{"formula": "orthorhombic tantalum arsenide (TaAs)", "sg": "#63", "xc": "r2SCAN+SOC", "calculated electronic band gap [eV]": 0.00}
{"formula": "rhombohedral CrTe2F", "sg": "#166", "xc": "PBEsol+DMFT", "maximum dynamically screened moment of a d shell in the paramagnetic state [Bohr magnetons]": 3.128, "largest unscreened (instantaneous) d-shell local moment [Bohr magnetons]": 3.407}
{"formula": "cubic Mg3Cu3Sb4", "sg": "#215", "xc": "r2SCAN", "DOS near E_F (about ±0.2 eV) [states/eV per atom]": 0.414}
{"formula": "cubic NbIrCu4", "sg": "#216", "xc": "PBEsol", "lowest zone-center optical phonon frequency (negative if imaginary) [cm^-1]": 96.25}
{"formula": "tetragonal ZrRhAu", "sg": "#107", "xc": "MACE-MPA-0 (machine-learned potential)", "incompressibility [GPa]": 138}
{"formula": "cubic Cs2NaZnF6", "sg": "#225", "xc": "HSE06", "remark": "doubtful: the average over energy may be far from the value at the Fermi level itself, and can even change the other way", "DOS near E_F (about ±0.2 eV) [states/eV per atom]": 0.850}
{"formula": "Zn2LaBiO6", "sg": "R-3", "xc": "MACE-MPA-0+D3(BJ) (machine-learned potential)", "second-order elastic constant C44 [GPa]": 41.60, "VRH Poisson's ratio": 0.353, "longitudinal sound speed in the polycrystalline material [km s⁻¹]": 5.269, "transverse sound velocity v_t of the polycrystalline aggregate [km s⁻¹]": 2.513, "elastic Debye temperature θ_D [K]": 345.1}
{"formula": "rhombohedral MnAl2TiO6", "sg": "#146", "xc": "r2SCAN", "remark": "not the ground state", "formation enthalpy [eV per atom]": -3.01}
{"formula": "monoclinic C9H3Br2NO2S", "sg": "#15", "xc": "HSE12", "calculated lowest direct bandgap [eV]": 4.079}
{"formula": "monoclinic Zr2HfTaC2N2", "sg": "#12", "xc": "r2SCAN", "atomic volume [Å³/atom]": 12.0}
{"formula": "Hf3ZrS5Se3", "sg": "P3m1", "xc": "r2SCAN", "remark": "doubtful: it includes the strain energy of another functional's geometry", "formation enthalpy [eV per atom]": -1.72}
{"formula": "rhombohedral SiGe4", "sg": "#166", "case": "-2% (11-20) biaxial strain", "experiment": "unstrained Ge0.8Si0.2 (alloy, Fd-3m): band gap 0.86 eV (single crystal)", "xc": "HSE06", "calculated electronic band gap [eV]": 0.67}
{"formula": "KMn2Br7", "sg": "Cmmm", "xc": "r2SCAN", "remark": "not the ground state", "theoretical density [g/cm3]": 3.683, "average nearest-neighbor distance ⟨d_NN⟩ [Å]": 2.565, "a-axis length [Å]": 8.190, "b-axis lattice constant [Å]": 18.58, "length of lattice vector c [Å]": 4.197, "average distance from the Br site to its first coordination shell [Å]": 2.475}
{"formula": "monoclinic C4H3N3", "sg": "#7", "case": "pressure: 1.5 GPa", "xc": "r2SCAN+D3(BJ)", "longest C bond length in the first coordination shell [Å]": 1.402, "relative volume change [%]": -8.769}
{"formula": "monoclinic Pb3CdSSe3", "sg": "#8", "xc": "rSCAN", "remark": "doubtful: it includes the strain energy of another functional's geometry", "formation enthalpy [eV per atom]": -0.65}
{"formula": "tetragonal Pd2NiGa", "sg": "#123", "xc": "PBEsol", "remark": "without LO-TO splitting", "highest Γ-point phonon frequency [cm^-1]": 237}